{"compound": "V2WC3", "space_group": "I4/mmm", "method": "MACE-MPA-0 (machine-learned potential)", "bulk modulus B [GPa]": 332}
{"compound": "cubic perovskite barium titanate", "system": "(001)-plane biaxial strain: -3%", "method": "DFT-PBEsol", "mass density [g/cm3]": 6.388, "nearest-neighbor distance averaged over all atoms [angstrom]": 2.111, "shortest bond length from Ba to its first coordination sphere [angstrom]": 2.729, "d_max from Ba to its first coordination shell [angstrom]": 2.804, "out-of-plane strain ε_⊥ for the (001) orientation [%]": 2.309, "lab value": "unstrained BaTiO3 (cubic, Pm-3m): density = 6.02 g/cm³"}